Relaxed structures from a DFT study of Sc on B's site at the coherent twin boundary on (111) in BAs (F-43m); a rotation twin

They can include metastable forms, forms that only their symmetry keeps from distorting, and reference structures, such as a clean host or a free molecule. Many lattices were held, and may come from another functional. Learned potentials proposed many of the starting structures, and made any amorphous part.

A periodic cell with the fault and a point defect at one site (144 As, 143 B and 1 Sc atoms), relaxed in r2SCAN:
288
Lattice="10.1538 -5.8623 0 0 11.7246 0 0 0 33.2042" pbc="T T T"
As 5.064 -2.922 2.014
As 8.459 -2.929 2.026
As 0.001 0.001 2.037
As 3.389 0.004 2.026
As 6.77 0.001 2.035
As 1.698 2.933 2.026
As 5.092 2.94 2.014
As 8.464 2.928 2.026
As 0.001 5.847 2.014
As 3.386 5.863 2.035
As 6.768 5.866 2.026
As 1.693 8.79 2.026
B 6.749 -3.894 2.688
B 1.697 -0.978 2.72
B 5.076 -0.974 2.722
B 8.462 -0.979 2.722
B 0.001 1.959 2.72
B 3.408 1.968 2.688
B 6.774 1.956 2.722
B 1.694 4.883 2.722
B 5.081 4.889 2.722
B 8.46 4.884 2.72
B 0.002 7.791 2.687
B 3.383 7.819 2.722
As 6.739 -3.889 4.742
As 3.416 1.972 4.743
As 0.001 7.78 4.741
As 1.7 -0.98 4.791
As 5.076 -0.972 4.797
As 8.46 -0.98 4.797
As 0.001 1.963 4.791
As 6.775 1.955 4.797
As 1.696 4.882 4.797
As 5.08 4.89 4.797
As 8.456 4.882 4.791
As 3.381 7.817 4.797
B 8.416 -4.857 5.413
B 1.74 1.005 5.413
B 0.001 9.716 5.411
B 3.388 -1.954 5.494
B 6.764 -1.949 5.488
B 5.085 0.981 5.488
B 8.463 0.97 5.488
B 0.001 3.911 5.495
B 3.392 3.913 5.488
B 6.769 3.908 5.494
B 1.694 6.833 5.488
B 5.072 6.844 5.488
As 8.199 -4.73 7.44
As 1.957 1.132 7.441
As 0.002 9.458 7.436
As 3.385 -1.953 7.571
As 6.739 -1.915 7.572
As 8.445 0.932 7.572
As 5.125 0.986 7.572
As 0.001 3.909 7.572
As 3.417 3.946 7.572
As 6.771 3.909 7.572
As 1.711 6.793 7.572
As 5.031 6.849 7.572
B 5.073 -2.927 8.268
B 8.416 -2.869 8.265
B 3.46 0.011 8.265
B 6.77 0.001 8.27
B 5.084 2.935 8.268
B 8.434 2.861 8.264
B 1.74 2.993 8.265
B 0.001 5.857 8.268
B 3.387 5.863 8.27
B 6.696 5.874 8.265
B 1.724 8.722 8.264
Sc 0 11.716 8.367
As 5.077 -2.929 10.367
As 8.454 -2.929 10.374
As 3.392 0.009 10.374
As 6.771 0.001 10.371
As 1.703 2.934 10.374
As 5.08 2.933 10.367
As 8.467 2.924 10.374
As 0.002 5.861 10.367
As 3.386 5.864 10.371
As 6.765 5.871 10.374
As 1.69 8.786 10.374
As 0.002 0.004 10.793
B 3.385 -1.952 11.063
B 6.766 -1.951 11.074
B 5.082 0.981 11.074
B 8.464 0.974 11.074
B 0.001 3.908 11.063
B 3.391 3.911 11.074
B 6.771 3.91 11.063
B 1.692 6.836 11.074
B 5.075 6.844 11.074
B 8.411 -4.854 11.16
B 1.746 1.009 11.16
B 0.002 9.713 11.159
As 3.385 -1.952 13.139
As 6.765 -1.951 13.149
As 5.083 0.983 13.149
As 8.465 0.973 13.149
As 0.002 3.908 13.14
As 3.392 3.911 13.149
As 6.772 3.91 13.139
As 1.692 6.835 13.149
As 5.075 6.845 13.149
As 8.422 -4.86 13.206
As 1.735 1.002 13.206
As 0.002 9.725 13.205
B 1.699 -0.979 13.847
B 5.076 -0.972 13.834
B 8.461 -0.979 13.834
B 0.002 1.961 13.847
B 6.775 1.956 13.834
B 1.696 4.883 13.834
B 5.081 4.89 13.834
B 8.458 4.884 13.847
B 3.382 7.818 13.834
B 6.744 -3.891 13.877
B 3.413 1.971 13.878
B 0.002 7.787 13.877
As 6.756 -3.898 15.933
As 1.698 -0.977 15.916
As 5.077 -0.974 15.908
As 8.464 -0.978 15.908
As 0.002 1.959 15.916
As 3.402 1.964 15.933
As 6.773 1.957 15.908
As 1.694 4.884 15.908
As 5.081 4.888 15.908
As 8.46 4.885 15.916
As 0.002 7.801 15.933
As 3.384 7.819 15.908
B 5.069 -2.924 16.611
B 8.46 -2.928 16.604
B 0.002 0.001 16.598
B 3.389 0.003 16.604
B 6.771 0.001 16.596
B 1.697 2.934 16.604
B 5.089 2.938 16.612
B 8.463 2.929 16.604
B 0.002 5.853 16.611
B 3.386 5.864 16.595
B 6.768 5.866 16.604
B 1.694 8.791 16.604
As 5.073 -2.926 18.676
As 8.463 -2.929 18.672
As 0.002 0.001 18.669
As 3.388 0.001 18.673
As 6.771 0.001 18.667
As 1.695 2.934 18.673
As 5.085 2.936 18.676
As 8.463 2.932 18.672
As 0.002 5.857 18.676
As 3.387 5.864 18.667
As 6.77 5.864 18.672
As 1.695 8.794 18.672
B 8.463 -4.884 19.358
B 3.384 -1.951 19.364
B 6.77 -1.952 19.359
B 1.694 0.979 19.358
B 5.08 0.979 19.359
B 8.463 0.977 19.358
B 0.002 3.907 19.364
B 3.388 3.91 19.359
B 6.774 3.911 19.364
B 1.694 6.839 19.358
B 5.077 6.842 19.358
B 0.002 9.772 19.358
As 8.464 -4.883 21.427
As 3.386 -1.951 21.431
As 6.771 -1.952 21.427
As 1.695 0.979 21.427
As 5.08 0.979 21.427
As 8.464 0.978 21.427
As 0.002 3.909 21.431
As 3.387 3.911 21.427
As 6.773 3.911 21.431
As 1.695 6.841 21.427
As 5.079 6.841 21.427
As 0.002 9.773 21.427
B 6.771 -3.906 22.114
B 1.694 -0.975 22.116
B 5.079 -0.975 22.116
B 8.464 -0.976 22.116
B 0.002 1.955 22.116
B 3.387 1.956 22.114
B 6.772 1.956 22.116
B 1.695 4.887 22.116
B 5.079 4.887 22.116
B 8.465 4.888 22.116
B 0.002 7.818 22.114
B 3.386 7.818 22.116
As 6.772 -3.906 24.182
As 1.694 -0.975 24.183
As 5.079 -0.975 24.183
As 8.464 -0.975 24.183
As 0.003 1.956 24.183
As 3.387 1.956 24.182
As 6.772 1.956 24.183
As 1.695 4.887 24.183
As 5.079 4.888 24.183
As 8.464 4.888 24.183
As 0.003 7.818 24.182
As 3.387 7.818 24.183
B 5.079 -2.929 24.872
B 8.464 -2.929 24.872
B 0.002 0.002 24.872
B 3.387 0.002 24.871
B 6.772 0.002 24.872
B 1.695 2.933 24.871
B 5.079 2.933 24.871
B 8.464 2.933 24.871
B 0.002 5.864 24.871
B 3.387 5.864 24.872
B 6.772 5.865 24.871
B 1.694 8.795 24.871
As 5.079 -2.929 26.961
As 8.464 -2.929 26.961
As 0.002 0.002 26.96
As 3.387 0.002 26.961
As 6.771 0.002 26.961
As 1.694 2.933 26.961
As 5.079 2.933 26.961
As 8.464 2.933 26.961
As 0.002 5.864 26.961
As 3.387 5.864 26.961
As 6.771 5.864 26.961
As 1.694 8.795 26.961
B 6.772 -3.906 27.655
B 1.694 -0.975 27.653
B 5.079 -0.975 27.654
B 8.464 -0.975 27.654
B 0.002 1.955 27.653
B 3.387 1.956 27.655
B 6.772 1.956 27.654
B 1.695 4.887 27.654
B 5.079 4.887 27.654
B 8.465 4.888 27.653
B 0.002 7.819 27.655
B 3.387 7.818 27.654
As 6.771 -3.906 29.721
As 1.693 -0.975 29.718
As 5.079 -0.975 29.719
As 8.463 -0.976 29.719
As 0.002 1.954 29.718
As 3.387 1.956 29.721
As 6.772 1.956 29.719
As 1.694 4.887 29.718
As 5.079 4.887 29.719
As 8.465 4.888 29.718
As 0.002 7.818 29.721
As 3.386 7.818 29.719
B 8.464 -4.884 30.408
B 3.385 -1.951 30.402
B 6.771 -1.951 30.407
B 1.694 0.979 30.408
B 5.08 0.979 30.407
B 8.463 0.978 30.407
B 0.002 3.908 30.402
B 3.387 3.911 30.407
B 6.773 3.911 30.403
B 1.695 6.84 30.407
B 5.078 6.841 30.407
B 0.002 9.773 30.408
As 8.463 -4.884 32.477
As 3.383 -1.951 32.468
As 6.769 -1.952 32.476
As 1.694 0.978 32.477
As 5.08 0.98 32.475
As 8.463 0.976 32.475
As 0.002 3.905 32.468
As 3.388 3.91 32.475
As 6.774 3.912 32.468
As 1.694 6.838 32.475
As 5.077 6.842 32.476
As 0.001 9.772 32.477
B 5.071 -2.925 33.154
B 8.463 -2.929 33.162
B 0.002 0.002 33.169
B 3.387 0.001 33.162
B 6.771 0.002 33.167
B 1.694 2.933 33.162
B 5.087 2.937 33.155
B 8.463 2.932 33.162
B 0.002 5.854 33.154
B 3.387 5.864 33.167
B 6.77 5.863 33.162
B 1.695 8.794 33.161

A periodic cell with the fault and a point defect at one site (144 As, 143 B and 1 Sc atoms), relaxed in r2SCAN:
288
Lattice="10.1538 -5.8623 0 0 11.7246 0 0 0 33.2042" pbc="T T T"
As 5.099 -2.943 2.04
As 8.477 -2.942 2.03
As 0.015 -0.008 2.034
As 3.407 -0.009 2.026
As 6.787 -0.01 2.035
As 1.714 2.922 2.025
As 5.112 2.934 2.009
As 8.481 2.918 2.026
As 0.016 5.832 2.009
As 3.402 5.853 2.035
As 6.787 5.856 2.031
As 1.712 8.779 2.026
B 6.792 -3.921 2.735
B 1.711 -0.987 2.716
B 5.096 -0.988 2.725
B 8.477 -0.992 2.722
B 0.017 1.949 2.719
B 6.79 1.946 2.72
B 3.432 1.96 2.677
B 1.71 4.872 2.72
B 5.098 4.881 2.722
B 8.475 4.874 2.72
B 0.019 7.774 2.677
B 3.405 7.806 2.725
As 3.445 1.968 4.726
As 0.018 7.758 4.726
As 6.811 -3.931 4.816
As 1.707 -0.985 4.785
As 5.1 -0.99 4.799
As 8.474 -0.996 4.797
As 6.791 1.946 4.796
As 0.015 1.95 4.79
As 1.711 4.871 4.796
As 5.1 4.885 4.797
As 8.473 4.876 4.79
As 3.408 7.804 4.799
B 1.761 1.015 5.371
B 0.002 9.693 5.372
B 8.505 -4.909 5.542
B 3.397 -1.96 5.473
B 6.787 -1.977 5.499
B 5.101 0.968 5.48
B 8.475 0.954 5.483
B 0.016 3.901 5.495
B 3.412 3.909 5.483
B 6.784 3.9 5.495
B 1.713 6.824 5.48
B 5.106 6.837 5.5
As 1.914 1.235 7.373
As 10.042 3.588 7.374
As 3.383 -1.953 7.542
As 8.62 -4.976 7.639
As 6.782 -1.993 7.576
As 8.437 0.907 7.568
As 5.125 0.97 7.562
As -0.001 3.908 7.575
As 6.769 3.91 7.575
As 3.433 3.965 7.568
As 1.723 6.802 7.562
As 5.118 6.849 7.576
B 3.428 0.041 8.224
B 1.679 8.737 8.224
B 8.477 -2.987 8.273
B 5.08 -2.932 8.268
B 6.774 -0.055 8.263
B 8.389 2.827 8.258
B 5.084 2.932 8.264
B 1.747 3.047 8.258
B 0.004 5.856 8.264
B 3.435 5.886 8.263
B 6.827 5.878 8.273
Sc 0.82 -0.472 8.655
As 5.061 -2.921 10.364
As 8.429 -2.909 10.378
As 3.357 0.022 10.363
As 6.742 0.01 10.363
As 10.125 0.005 10.362
As 1.677 2.949 10.363
As 8.439 2.936 10.363
As 5.058 2.954 10.362
As 3.363 5.882 10.363
As 6.735 5.88 10.378
As 1.66 8.807 10.363
As 9.989 -5.767 10.766
B 3.366 -1.944 11.051
B 6.742 -1.932 11.074
B 10.131 -1.944 11.068
B 1.661 1.012 11.134
B 5.054 1.007 11.063
B 8.436 0.988 11.069
B 3.363 3.926 11.069
B 6.749 3.923 11.068
B 10.108 3.918 11.134
B 1.655 6.844 11.064
B 5.044 6.852 11.074
B 8.311 -4.798 11.206
As 3.36 -1.94 13.133
As 6.74 -1.938 13.149
As 10.133 -1.941 13.141
As 5.052 0.994 13.141
As 8.438 0.985 13.143
As 3.366 3.924 13.143
As 6.748 3.92 13.141
As 1.665 6.852 13.141
As 5.048 6.857 13.149
As 8.38 -4.838 13.235
As 1.693 1.007 13.187
As 10.128 3.893 13.187
B 1.672 -0.966 13.839
B 5.051 -0.96 13.829
B 8.438 -0.966 13.833
B 6.748 1.966 13.83
B 1.671 4.897 13.83
B 5.056 4.9 13.833
B 3.356 7.83 13.829
B 6.707 -3.872 13.894
B 10.125 -3.888 13.85
B 10.128 1.948 13.86
B 3.377 1.98 13.86
B 8.429 4.899 13.85
As 6.727 -3.884 15.942
As 10.134 -3.892 15.917
As 1.674 -0.967 15.91
As 5.053 -0.963 15.905
As 8.441 -0.967 15.906
As 3.374 1.973 15.922
As 6.749 1.965 15.904
As 10.132 1.954 15.922
As 1.673 4.897 15.905
As 5.058 4.898 15.906
As 8.437 4.894 15.917
As 3.361 7.83 15.905
B 10.134 -5.851 16.597
B 5.042 -2.912 16.615
B 8.437 -2.917 16.605
B 3.366 0.014 16.599
B 6.749 0.01 16.593
B 10.134 0.004 16.604
B 1.675 2.945 16.601
B 5.064 2.946 16.604
B 8.44 2.938 16.601
B 3.365 5.874 16.593
B 6.745 5.875 16.605
B 1.671 8.802 16.599
As 10.138 -5.854 18.667
As 5.053 -2.918 18.678
As 8.446 -2.921 18.672
As 3.369 0.009 18.669
As 6.753 0.008 18.665
As 10.139 0.004 18.671
As 1.678 2.941 18.67
As 5.065 2.942 18.671
As 8.445 2.938 18.67
As 3.369 5.871 18.665
As 6.752 5.87 18.672
As 1.676 8.802 18.669
B 8.446 -4.877 19.357
B 3.365 -1.944 19.364
B 6.752 -1.945 19.358
B 10.139 -1.947 19.361
B 1.678 0.986 19.356
B 5.063 0.985 19.356
B 8.446 0.983 19.356
B 3.371 3.917 19.356
B 6.755 3.916 19.361
B 10.138 3.915 19.356
B 1.678 6.846 19.356
B 5.06 6.848 19.358
As 8.451 -4.88 21.426
As 3.372 -1.947 21.43
As 6.758 -1.948 21.427
As 10.144 -1.95 21.428
As 1.682 0.983 21.425
As 5.067 0.982 21.425
As 8.451 0.981 21.426
As 3.375 3.914 21.425
As 6.76 3.913 21.428
As 10.143 3.913 21.425
As 1.682 6.844 21.425
As 5.066 6.845 21.427
B 6.759 -3.903 22.113
B 10.144 -3.904 22.115
B 1.681 -0.972 22.115
B 5.067 -0.972 22.115
B 8.452 -0.973 22.115
B 3.375 1.959 22.113
B 6.76 1.958 22.114
B 10.144 1.958 22.113
B 1.683 4.89 22.114
B 5.068 4.89 22.115
B 8.452 4.89 22.115
B 3.375 7.821 22.115
As 6.765 -3.906 24.181
As 10.149 -3.906 24.182
As 1.687 -0.975 24.182
As 5.072 -0.975 24.182
As 8.457 -0.975 24.182
As 3.38 1.956 24.181
As 6.765 1.956 24.182
As 10.149 1.956 24.181
As 1.688 4.887 24.182
As 5.072 4.887 24.182
As 8.457 4.888 24.182
As 3.38 7.819 24.182
B 10.15 -5.861 24.871
B 5.073 -2.93 24.871
B 8.458 -2.93 24.87
B 3.38 0.002 24.871
B 6.765 0.002 24.871
B 10.15 0.002 24.871
B 1.689 2.932 24.87
B 5.073 2.933 24.871
B 8.458 2.933 24.87
B 3.381 5.864 24.871
B 6.766 5.864 24.87
B 1.688 8.795 24.871
As 5.079 -2.932 26.961
As 8.463 -2.933 26.961
As 0.002 -0.002 26.96
As 3.386 -0.001 26.961
As 6.771 -0.001 26.96
As 1.694 2.93 26.96
As 5.078 2.93 26.961
As 8.464 2.93 26.96
As 0.002 5.861 26.961
As 3.386 5.861 26.96
As 6.771 5.861 26.961
As 1.694 8.792 26.961
B 6.772 -3.91 27.654
B 1.695 -0.979 27.655
B 5.08 -0.979 27.654
B 8.464 -0.979 27.653
B 0.003 1.951 27.653
B 3.387 1.953 27.655
B 6.772 1.953 27.653
B 1.695 4.884 27.653
B 5.08 4.884 27.654
B 8.465 4.884 27.653
B 0.003 7.815 27.655
B 3.387 7.815 27.654
As 6.776 -3.912 29.72
As 1.7 -0.981 29.721
As 5.084 -0.981 29.719
As 8.468 -0.982 29.719
As 0.007 1.948 29.717
As 3.392 1.95 29.72
As 6.777 1.951 29.718
As 1.699 4.881 29.718
As 5.085 4.882 29.719
As 8.47 4.882 29.717
As 0.007 7.812 29.72
As 3.392 7.812 29.719
B 8.47 -4.89 30.407
B 3.394 -1.959 30.407
B 6.777 -1.958 30.408
B 1.701 0.972 30.408
B 5.086 0.973 30.407
B 8.469 0.972 30.406
B 0.008 3.9 30.402
B 3.393 3.905 30.406
B 6.78 3.906 30.402
B 1.701 6.834 30.407
B 5.085 6.836 30.408
B 0.009 9.766 30.408
As 8.474 -4.892 32.476
As 3.4 -1.962 32.476
As 6.781 -1.961 32.478
As 1.706 0.969 32.478
As 5.092 0.972 32.475
As 8.474 0.968 32.475
As 0.012 3.895 32.467
As 3.4 3.903 32.475
As 6.787 3.905 32.467
As 1.705 6.83 32.475
As 5.09 6.833 32.478
As 0.014 9.764 32.478
B 5.092 -2.939 33.171
B 8.474 -2.939 33.164
B 0.013 -0.007 33.168
B 3.401 -0.009 33.163
B 6.783 -0.007 33.167
B 1.707 2.925 33.161
B 5.101 2.931 33.151
B 8.475 2.923 33.161
B 0.013 5.843 33.151
B 3.399 5.855 33.167
B 6.783 5.857 33.164
B 1.709 8.785 33.163

A periodic cell with the fault and a point defect at one site (144 As, 143 B and 1 Sc atoms), relaxed in r2SCAN:
288
Lattice="10.1538 -5.8623 0 0 11.7246 0 0 0 33.2042" pbc="T T T"
As 5.085 -2.928 2.038
As 8.468 -2.924 2.04
As 0.007 0.006 2.04
As 3.391 0.005 2.04
As 6.774 0.008 2.031
As 1.698 2.937 2.04
As 5.086 2.938 2.036
As 8.472 2.94 2.038
As 0.005 5.871 2.038
As 3.392 5.865 2.031
As 6.78 5.87 2.038
As 1.7 8.798 2.04
B 6.779 -3.902 2.732
B 1.699 -0.972 2.729
B 5.086 -0.973 2.723
B 8.462 -0.966 2.719
B 0.006 1.96 2.729
B 3.394 1.961 2.725
B 6.782 1.964 2.719
B 1.699 4.893 2.723
B 5.09 4.894 2.719
B 8.471 4.892 2.733
B 0.009 7.825 2.732
B 3.393 7.814 2.719
As 6.785 -3.901 4.805
As 1.702 -0.97 4.799
As 5.089 -0.974 4.79
As 8.461 -0.96 4.785
As 0.01 1.961 4.799
As 3.398 1.964 4.793
As 6.788 1.968 4.786
As 1.7 4.896 4.79
As 5.097 4.897 4.786
As 8.476 4.895 4.806
As 0.013 7.829 4.805
As 3.398 7.809 4.785
B 8.477 -4.878 5.504
B 6.779 -1.945 5.491
B 10.146 -1.935 5.457
B 1.707 0.987 5.49
B 5.102 0.989 5.461
B 8.473 0.991 5.487
B 3.406 3.927 5.461
B 6.783 3.918 5.488
B 1.704 6.846 5.491
B 5.094 6.845 5.487
B 0.013 9.782 5.504
B 3.396 9.757 5.457
As 10.135 -1.921 7.511
As 5.115 0.983 7.518
As 3.408 3.941 7.518
As 3.403 9.74 7.511
As 8.49 -4.883 7.582
As 6.782 -1.946 7.567
As 1.711 0.99 7.562
As 8.476 0.999 7.561
As 6.784 3.919 7.563
As 1.704 6.848 7.567
As 5.102 6.844 7.561
As 0.015 9.797 7.582
B 3.445 -0.032 8.138
B 1.694 3.002 8.138
B 5.079 2.934 8.228
B 5.094 -2.936 8.257
B 8.473 -2.923 8.255
B 0.029 0.018 8.307
B 6.794 0.013 8.254
B 8.475 2.95 8.267
B 0.003 5.882 8.257
B 3.407 5.879 8.254
B 6.791 5.867 8.267
B 1.704 8.802 8.255
As 3.656 -0.273 10.141
As 1.591 3.306 10.141
As 5.07 2.929 10.321
As 8.463 -2.927 10.355
As 6.828 0.016 10.356
As 0.153 0.09 10.42
As 10.124 0.073 10.363
As 8.474 2.972 10.366
As 3.426 5.908 10.356
As 6.81 5.855 10.366
As 5.124 8.733 10.364
As 1.696 8.795 10.355
B 5.128 0.931 11.017
B 3.369 3.977 11.017
B 8.52 -4.891 11.059
B 6.778 -1.951 11.054
B 10.079 -1.852 11.053
B 8.47 1.038 11.064
B 6.771 3.911 11.057
B 1.698 6.847 11.054
B 5.133 6.819 11.064
B 3.435 9.657 11.053
B 0.023 9.826 11.059
Sc 2.524 1.459 11.376
As 6.757 -1.968 13.13
As 10.13 -1.956 13.136
As 5.05 0.943 13.131
As 8.44 0.975 13.135
As 3.34 3.904 13.131
As 6.751 3.899 13.128
As 10.136 3.892 13.138
As 1.673 6.838 13.13
As 5.064 6.824 13.135
As 8.437 6.834 13.138
As 3.37 9.753 13.136
As 1.554 0.899 13.506
B 5.059 -1.004 13.83
B 8.438 -0.982 13.831
B 10.13 1.944 13.835
B 6.742 1.951 13.823
B 1.659 4.885 13.83
B 5.059 4.865 13.823
B 8.444 4.877 13.829
B 3.368 7.801 13.831
B 6.748 7.803 13.835
B 10.055 -3.883 13.932
B 3.342 1.931 13.897
B 1.663 10.651 13.932
As 5.056 -0.991 15.907
As 8.435 -0.984 15.911
As 6.742 1.945 15.904
As 10.133 1.939 15.912
As 3.376 1.951 15.945
As 1.669 4.877 15.907
As 5.054 4.869 15.904
As 8.439 4.874 15.904
As 3.364 7.8 15.911
As 6.745 7.809 15.912
As 10.087 -3.892 15.974
As 1.672 10.684 15.974
B 8.411 -2.924 16.644
B 3.365 -0.021 16.609
B 6.745 -0.008 16.596
B 10.129 -0.012 16.6
B 1.663 2.927 16.609
B 5.064 2.926 16.619
B 8.44 2.919 16.594
B 3.364 5.848 16.597
B 10.127 5.848 16.611
B 6.747 5.852 16.594
B 1.671 8.748 16.644
B 5.053 8.78 16.6
As 8.426 -2.931 18.698
As 3.368 -0.011 18.678
As 6.748 -0.008 18.672
As 10.134 -0.011 18.673
As 1.673 2.925 18.679
As 5.064 2.925 18.684
As 8.441 2.921 18.669
As 3.366 5.851 18.672
As 6.749 5.853 18.669
As 10.131 5.851 18.679
As 1.673 8.765 18.698
As 5.056 8.785 18.673
B 6.74 -1.957 19.376
B 10.131 -1.962 19.367
B 1.673 0.968 19.361
B 5.06 0.969 19.366
B 8.442 0.968 19.36
B 3.368 3.9 19.366
B 6.755 3.901 19.366
B 10.134 3.894 19.366
B 1.674 6.818 19.376
B 5.058 6.83 19.36
B 8.438 6.831 19.366
B 3.365 9.757 19.367
As 6.748 -1.957 21.44
As 10.139 -1.961 21.436
As 1.677 0.97 21.432
As 5.062 0.97 21.435
As 8.446 0.97 21.431
As 3.37 3.902 21.435
As 6.757 3.903 21.435
As 10.137 3.899 21.435
As 1.678 6.825 21.44
As 5.062 6.832 21.431
As 8.444 6.832 21.435
As 3.37 9.763 21.436
B 10.139 -3.915 22.121
B 5.06 -0.982 22.128
B 8.446 -0.983 22.122
B 3.37 1.947 22.121
B 6.756 1.948 22.121
B 10.139 1.945 22.122
B 1.678 4.875 22.128
B 5.063 4.879 22.121
B 8.447 4.879 22.125
B 3.37 7.808 22.122
B 6.753 7.81 22.122
B 1.677 10.74 22.121
As 10.143 -3.913 24.189
As 5.065 -0.98 24.193
As 8.451 -0.981 24.19
As 3.374 1.949 24.189
As 6.759 1.95 24.189
As 10.143 1.949 24.19
As 1.682 4.879 24.193
As 5.067 4.881 24.189
As 8.452 4.881 24.191
As 3.375 7.811 24.19
As 6.758 7.812 24.19
As 1.682 10.743 24.189
B 8.452 -2.935 24.878
B 3.374 -0.004 24.88
B 6.759 -0.004 24.88
B 10.144 -0.005 24.88
B 1.682 2.926 24.88
B 5.067 2.927 24.878
B 8.452 2.927 24.879
B 3.375 5.858 24.88
B 6.759 5.858 24.879
B 10.144 5.858 24.879
B 1.683 8.789 24.878
B 5.067 8.789 24.88
As 8.456 -2.933 26.969
As 3.378 -0.002 26.97
As 6.763 -0.001 26.97
As 10.148 -0.002 26.97
As 1.686 2.929 26.97
As 5.071 2.929 26.969
As 8.456 2.93 26.97
As 3.379 5.86 26.97
As 6.763 5.861 26.97
As 10.148 5.861 26.97
As 1.686 8.792 26.969
As 5.071 8.792 26.97
B 10.149 -3.909 27.663
B 5.072 -0.978 27.663
B 8.456 -0.978 27.663
B 3.379 1.953 27.662
B 6.764 1.953 27.663
B 10.149 1.953 27.663
B 1.687 4.884 27.663
B 5.072 4.884 27.663
B 8.457 4.884 27.663
B 3.38 7.815 27.663
B 6.764 7.815 27.663
B 1.687 10.746 27.663
As 6.768 -3.907 29.728
As 10.152 -3.907 29.729
As 1.691 -0.976 29.729
As 5.075 -0.976 29.728
As 8.46 -0.976 29.729
As 3.382 1.955 29.727
As 6.767 1.955 29.728
As 10.152 1.955 29.728
As 1.69 4.886 29.728
As 5.075 4.886 29.728
As 8.46 4.887 29.728
As 3.383 7.817 29.729
B 8.461 -4.883 30.416
B 3.384 -1.953 30.417
B 6.768 -1.953 30.416
B 10.153 -1.952 30.417
B 1.691 0.978 30.417
B 5.075 0.979 30.415
B 8.461 0.979 30.416
B 3.383 3.909 30.415
B 6.769 3.91 30.416
B 1.691 6.841 30.416
B 5.077 6.841 30.416
B 0 9.772 30.416
As 8.465 -4.881 32.485
As 3.387 -1.951 32.486
As 6.772 -1.951 32.484
As 1.694 0.98 32.486
As 5.078 0.981 32.483
As 8.464 0.982 32.484
As 0.002 3.912 32.486
As 3.387 3.91 32.483
As 6.773 3.912 32.485
As 1.695 6.843 32.484
As 5.081 6.842 32.484
As 0.004 9.774 32.485
B 5.081 -2.929 33.173
B 8.465 -2.927 33.174
B 0.003 0.004 33.174
B 3.388 0.004 33.174
B 6.771 0.005 33.169
B 1.695 2.935 33.174
B 5.081 2.935 33.171
B 8.467 2.937 33.173
B 0.003 5.868 33.173
B 3.389 5.864 33.169
B 6.775 5.867 33.173
B 1.696 8.797 33.174
